Computed values

When the etch step *NH2 + *NH → *N + NH3(g) (NH3 forming from NH2 and a neighbouring NH; once the site has reacted with 3 HBr) on clean (10-10) facet of AlN (in-plane cell area of 0.93 nm²) is calculated with r2SCAN+rVV10 (remark: the initial surface may have a lower form), the zero-point correction to the activation barrier is -0.16 eV and the zero-point correction to the reaction energy (to the separated products) is -0.14 eV.
When an Y<sub>Hf</sub>-Al<sub>Hf</sub> pair in monoclinic HfO<sub>2</sub> [#14] (charge -2, atom: Al with 6 O at 1.86 to 2.12 Å, part of the defect) is calculated with PBEsol ΔSCF on r2SCAN geometries (remark: such values missed their lab check, which had only other elements), the core-level Al 2p binding-energy shift (relative to Al on Hf's site at charge -1) is -0.37 eV.
We ran HSE on a vanadium-for-In substitution in bixbyite In<sub>2</sub>O<sub>3</sub> [#206] (charge 0, spin 1, on the In site with 6 O at a mean 2.19 Å, about C2 symmetry, nucleus: O with 1 V at 2.07 Å and 3 In at 2.17 to 2.25 Å, 2.07 Å from the atom with the most spin, mean of 2 alike) and found that its isotropic ¹⁷O hyperfine coupling a is 2.17 MHz, its axial ¹⁷O hyperfine coupling b (A∥ = a + 2b) is 1.09 MHz, its quadrupole coupling eQVzz/h of ¹⁷O is 1.87 MHz, its field-gradient asymmetry η is 0.47, its net spin on the atom (in its Voronoi cell) is 0.007 electrons and its net s spin on the atom (in its PAW sphere) is -0.001 electrons.
We ran r2SCAN on HSE06 geometries on a P<sub>N</sub>-Cd<sub>Ga</sub> pair in wurtzite GaN (charge 0, spin 1/2, about Cs symmetry, nucleus: Cd with 3 N at 2.12 to 2.13 Å and 1 P at 2.42 Å, part of the defect, 2.42 Å from the atom with the most spin) (remark: the isotropic part lacks core polarization) and found that its isotropic ¹¹¹Cd hyperfine coupling a is 261 MHz and its axial ¹¹¹Cd hyperfine coupling b (A∥ = a + 2b) is -71.2 MHz.
We ran rev-vdW-DF2 on NH2 adsorbed on Mo(321) precovered with 3.6 N(CH3)2 per nm² (1.11 nm² cell) (remark: this method missed its lab check on clean surfaces) and found that its formation energy (against NH3(g) and H2(g)) is -1.21 eV and its change in adsorption energy from the clean surface (positive if weaker) is 0.51 eV.
When magnesium and zirconium co-doped AlN, hexagonal BN-like polymorph with planarity enforced, 16.7% and 16.7% of cation sites respectively (in-plane cell vectors of the wurtzite phase's (0001) plane scaled by -1% biaxial strain, one special quasi-random Al<sub>32</sub>Mg<sub>8</sub>Zr<sub>8</sub>N<sub>48</sub> cell) is calculated with GGA-PBEsol (remark: the same calculation in HSE06 missed its lab check), the calculated band gap (counting any defect levels) is 0.7 eV.
When a 6-atom Re cluster adsorbed on Si(111) whose top Si atoms each carry one CH<sub>3</sub> (most favorable adsorption geometry found, cluster unreacted with the surface) is calculated with HSE06+D3(BJ)//r2SCAN+rVV10 (remark: the same calculation in r2SCAN+rVV10 missed its lab check; rests on an intact structure that is metastable against reacting with the surface), the binding energy per atom against isolated adatoms (positive if bound) is 3.43 eV and the energy to split into adsorbed clusters of 4 and 2 atoms is 8.81 eV.
We ran r2SCAN on HSE06 geometries on the Zn<sub>Zr</sub> defect in m-O<sub>2</sub>Zr (charge -1, spin 1/2, about C1 symmetry, nucleus: Zr with 7 O at 2.02 to 2.33 Å, 4.67 Å from the atom with the most spin) (remark: this charge is never the stable one) and found that its quadrupole coupling eQVzz/h of ⁹¹Zr is -24.2 MHz and its net spin on the atom (in its Voronoi cell) is 0.003 electrons.
When the reaction In-O-H* + ZnEt2 → In-O-ZnEt* + C2H6 (next cycle's ligand exchange; following O-H* + InMe3 → O-InMe2* + CH4 and then O-InMe2* + H2O → O-InMe(OH)* + CH4 and then O-InMe(OH)* + H2O → O-In(OH)2* + CH4; the grafted In is bonded to one O and one OH of the surface) on α-cristobalite SiO2(101) with 4.9 single silanols per nm² (1.63 nm² cell) is calculated with RPBE//r2SCAN+rVV10 (remark: r2SCAN+rVV10 missed its lab check on barriers; other bonds change too; the starting surface has a lower form), the reverse barrier (from the adsorbed products) is 1.89 eV.
We ran transition-state theory on RPBE//r2SCAN+rVV10 on the reaction Si3H8(g) → Si2H5* + SiH3* (dissociative adsorption) at the two atoms of one dimer (bare Ge and bare Ge) on otherwise Cl-covered Ge(001) with a (2×1) reconstruction (surface supercell of 2.56 nm²) (remark: r2SCAN+rVV10 missed its lab check on barriers; one fragment hasn't reached its own site) and found that its log10 of the rate of crossing the barrier in s⁻¹ (from the gas at 1 Torr, per free site, 300 °C) is -9.5.
When the model's 16 O atoms bonded to two Ga and one Si in the amorphous SiO2 in a stack of amorphous SiO<sub>2</sub> layer on beta-Ga<sub>2</sub>O<sub>3</sub>(001) is calculated with PBEsol on HSE06 geometries (remark: atoms' shifts narrowly missed their lab check; one small model of the interface; includes this model's interface dipole), the mean initial-state O 1s binding-energy shift (relative to the mean line inside the β-Ga2O3) is -0.10 eV, the lowest initial-state O 1s binding-energy shift (relative to the mean line inside the β-Ga2O3) is -0.53 eV and the highest initial-state O 1s binding-energy shift (relative to the mean line inside the β-Ga2O3) is 0.38 eV.
We ran optB88-vdW on rev-vdW-DF2 geometries on an ordered monolayer of the sulfonic acid C8H18O3S (R-SO3H → RSO3* + H*, R = octyl, H* on a surface anion) on clean wurtzite ZnO(10-10) slab (2.98 molecules/nm², 1 per cell) (remark: not checked against measurements) and found that its reaction energy per molecule (from the uncoated surface and the gas, negative if favourable) is -3.76 eV.
We ran HSE06-D3//r2SCAN+rVV10 on SiMe4 adsorbed on Si0.5Ge0.5(100), with OH on each dimer's Si and H on its Ge, on alternate sides of the row (adsorbed without dissociation, 0.82/nm²) (remark: not checked against measurements; one random arrangement of the alloy) and found that its adsorption energy (negative if bound) is -0.48 eV.
We ran ωB97M-V//ωB97X-D3(BJ) on the gas-phase reaction of Al(CH<sub>3</sub>CH(CH<sub>3</sub>)O)(CH<sub>3</sub>)(OH) with H<sub>2</sub>O to form Al(CH<sub>3</sub>CH(CH<sub>3</sub>)O)(OH)<sub>2</sub> and CH<sub>4</sub> and found that its reaction enthalpy at 298 K is -129.8 kJ/mol, its Gibbs energy of reaction at 100 °C and 1 bar is -121.5 kJ/mol, its Gibbs energy of reaction at 200 °C and 1 bar is -119.5 kJ/mol, its Gibbs energy of reaction at 300 °C and 1 bar is -117.5 kJ/mol and its Gibbs energy of reaction at 400 °C and 1 bar is -115.4 kJ/mol.
We ran rev-vdW-DF2 on solid Ni(C9H21Si2)2 (C9H21Si2 has SMILES C[Si](C)(C)C=C[CH-][Si](C)(C)C) (molecular crystal, space group P-1) and found that its mean Ni-C bond length is 2.004 Å, its shortest intermolecular H-H contact is 2.21 Å, its shortest intermolecular C-H contact is 2.86 Å and its shortest intermolecular C-C contact is 3.58 Å.
We ran r²SCAN on InSb (F-43m) with Sn replacing 3.12% of the Sb atoms (4.5×10²⁰ cm⁻³) (ordered doping with neutral centers, lattice parameters constrained to undoped r2SCAN+rVV10 values, excluding spin-orbit coupling) (remark: the same calculation in HSE06 missed its lab check) and found that its rise of the absorption edge is 0.372 eV, its optical effective mass of the holes is 0.372 m_e and its unscreened plasma energy is 1.29 eV.
When Mo<sub>5</sub>Si<sub>3</sub> (molybdenum silicide) [#140] (W<sub>5</sub>Si<sub>3</sub> prototype, [100] tensile loading, all other stresses zero) is calculated with r²SCAN, the distance between the Mo-Si neighbours that the load stretches most (at 12.5% tensile strain) is 2.853 Å, the distance between the Mo-Si neighbours that the load stretches most (at 15% tensile strain) is 2.928 Å, the distance between the Mo-Si neighbours that the load stretches most (at 17.5% tensile strain) is 3.007 Å, the distance between the Mo-Si neighbours that the load stretches most (at 20% tensile strain) is 3.090 Å and the distance between the Mo-Si neighbours that the load stretches most (at 22.5% tensile strain) is 3.175 Å.
When HfS2 (P-3m1) with As on 5.56% of the S sites (1.7×10²¹ cm⁻³) (bulk layered crystal, periodic array of neutral dopants, at the undoped r2SCAN+rVV10 lattice, no spin-orbit coupling) is calculated with HSE06 on r2SCAN+rVV10 geometries (remark: not checked against measurements; the valence band edge is ill-defined), the calculated mean energy of the minority-spin As p level in the gap (above the valence band edge) is 0.87 eV, the calculated bottom of the minority-spin As p level in the gap (above the valence band edge) is 0.72 eV, the calculated top of the minority-spin As p level in the gap (above the valence band edge) is 0.93 eV, the filling of the minority-spin As p level in the gap is 0.0 % and the share on As of the minority-spin As p level in the gap is 34 %.
We ran LDA on r2SCAN+rVV10 geometries on a free-standing (001) film of 6 cation layers cut from polar orthorhombic (Pca21) Hf0.5Zr0.5O2 (polar axis c, Hf and Zr in alternate planes, with 1 H2O taken up on each face per 26 Å² cell, faces named by its polarization as cut) (remark: not checked against measurements; the film left that phase as it relaxed, and what it became depends on the search) and found that its excess energy per surface area (mean of both faces, relative to the crystal and free H2O at 0 K) is 0.395 J/m² and its energy relative to the bulk monoclinic (P21/c) phase and free H2O at 0 K is 152.6 meV per cation.
When magnesium and silicon co-doped Al<sub>0.75</sub>Sc<sub>0.25</sub>N, hexagonal BN-like polymorph with planarity enforced, 2.08% and 2.08% of cation sites respectively (0 GPa, Al<sub>34</sub>Sc<sub>12</sub>SiMgN<sub>48</sub> quasirandom supercell, single configuration) is calculated with r2SCAN+rVV10, the effective coordination number of Si is 4.4, the mean bond length of Si is 1.847 Å, the effective coordination number of N is 4.6 and the mean bond length of N is 1.994 Å.
We ran LAK on r2SCAN geometries on the O atom (of those within 4 Å) whose 1s level changes most at an O vacancy holding two H (charge 0) in amorphous In-Ga-Zn oxide (In:Ga:Zn = 10:1:1) (remark: such values missed their lab check; a learned potential made the glass; some sites include a lasting rearrangement of the glass) and found that its size of the quadrupole coupling C_Q of ¹⁷O (mean over 7 sites) is 3.04 MHz, its size of the quadrupole coupling C_Q of ¹⁷O (lowest of 7 sites) is 1.64 MHz, its size of the quadrupole coupling C_Q of ¹⁷O (highest of 7 sites) is 5.78 MHz and its scatter (1σ) of the size of the quadrupole coupling C_Q of ¹⁷O (over 7 sites) is 1.60 MHz.
When cleavage fracture along a (111) sheet of H_i defects in Cu [#225] (H areal density 2.01 nm⁻², i.e. 1 per 9 in-plane primitive cells, uncharged cell, interlayer spacing 2.06 Å at the cut) is calculated with r²SCAN, the traction (at a rigid opening of 0.25 Å) is 17.7 GPa, the traction (at a rigid opening of 0.45 Å) is 21.1 GPa, the traction (at a rigid opening of 0.65 Å) is 20.1 GPa, the traction (at a rigid opening of 0.9 Å) is 16.7 GPa, the traction (at a rigid opening of 1.4 Å) is 9.75 GPa and the traction (at a rigid opening of 2.2 Å) is 3.66 GPa.
We ran HSE on an O vacancy near the SiO<sub>2</sub>/Al<sub>0.25</sub>Ga<sub>0.75</sub>N interface, polar faces of Al<sub>0.25</sub>Ga<sub>0.75</sub>N (interface 2, Al<sub>0.25</sub>Ga<sub>0.75</sub>N (000-1) (N face)/amorphous SiO<sub>2</sub>, d = 4.1 Å into the SiO<sub>2</sub>, site bonded to 2 Si atoms) (remark: one site in one model; a metastable level; this method missed its lab check) and found that its transition level above valence band of amorphous SiO2 (+1/0) is 1.87 eV and its transition level below conduction band of amorphous SiO2 (+1/0) is 5.60 eV.
We ran r2SCAN+rVV10 on interstitial Ar in rhombohedral Bi2Se3 [R-3m] (remark: the guest may have taken a host atom's site) and found that its Bader charge of the Ar atom (defect charge +2) is -0.04 e.